DFT results

r²SCAN run on SrMgGa (P4/nmm) finished: absorption of a small sphere in water (400 to 700 nm) = 22 μm²/μm³, absorption of a small sphere in water (700 to 1350 nm) = 6.9 μm²/μm³
r²SCAN run on AlBaCu (P213) finished: absorption of a small sphere in water (400 to 700 nm) = 22 μm²/μm³, absorption of a small sphere in water (700 to 1350 nm) = 4.1 μm²/μm³
r²SCAN run on AlCuHfPd (P-6m2) finished: absorption of a small sphere in water (400 to 700 nm) = 15 μm²/μm³, absorption of a small sphere in water (700 to 1350 nm) = 8.1 μm²/μm³
r²SCAN run on NbRu2Zn (Fm-3m) finished: absorption of a small sphere in water (400 to 700 nm) = 5.6 μm²/μm³, absorption of a small sphere in water (700 to 1350 nm) = 5.1 μm²/μm³
r²SCAN run on Au4Ga3Sn3 (P3m1) finished: absorption of a small sphere in water (400 to 700 nm) = 8.9 μm²/μm³, absorption of a small sphere in water (700 to 1350 nm) = 2.7 μm²/μm³
r²SCAN run on IrV11 (Immm) finished: absorption of a small sphere in water (400 to 700 nm) = 10 μm²/μm³, absorption of a small sphere in water (700 to 1350 nm) = 4.7 μm²/μm³
r²SCAN run on S8Sc5Y3 (R-3m) finished: absorption of a small sphere in water (400 to 700 nm) = 61 μm²/μm³, absorption of a small sphere in water (700 to 1350 nm) = 3.0 μm²/μm³
r²SCAN run on GaPd4Si3Sr2 (P-4m2) finished: absorption of a small sphere in water (400 to 700 nm) = 38 μm²/μm³, absorption of a small sphere in water (700 to 1350 nm) = 4.6 μm²/μm³
r²SCAN run on Ga8La3Mg3 (Immm) finished: absorption of a small sphere in water (400 to 700 nm) = 11 μm²/μm³, absorption of a small sphere in water (700 to 1350 nm) = 3.7 μm²/μm³
r²SCAN run on Ge3Rh3Sc2Zr (Amm2) finished: absorption of a small sphere in water (400 to 700 nm) = 13 μm²/μm³, absorption of a small sphere in water (700 to 1350 nm) = 5.6 μm²/μm³
r²SCAN run on NiAs-type CoS (P63/mmc) finished: absorption of a small sphere in water (400 to 700 nm) = 21 μm²/μm³, absorption of a small sphere in water (700 to 1350 nm) = 7.3 μm²/μm³
r²SCAN run on Co2Pd (I4/mmm) finished: absorption of a small sphere in water (400 to 700 nm) = 16 μm²/μm³, absorption of a small sphere in water (700 to 1350 nm) = 3.9 μm²/μm³
r2SCAN+rVV10 run on PdS4Se2Ta2 (C2/m) finished: absorption of a small sphere in water (400 to 700 nm) = 7.7 μm²/μm³, absorption of a small sphere in water (700 to 1350 nm) = 3.8 μm²/μm³
r²SCAN run on Mg3Al (I4/mmm) finished: absorption of a small sphere in water (400 to 700 nm) = 5.2 μm²/μm³, absorption of a small sphere in water (700 to 1350 nm) = 1.3 μm²/μm³
r²SCAN run on AsCu3S3Se (Cm) finished: absorption of a small sphere in water (400 to 700 nm) = 10 μm²/μm³, absorption of a small sphere in water (700 to 1350 nm) = 6.9 μm²/μm³
r²SCAN run on Ag3In4SnSr2 (P-4m2) finished: absorption of a small sphere in water (400 to 700 nm) = 18 μm²/μm³, absorption of a small sphere in water (700 to 1350 nm) = 6.9 μm²/μm³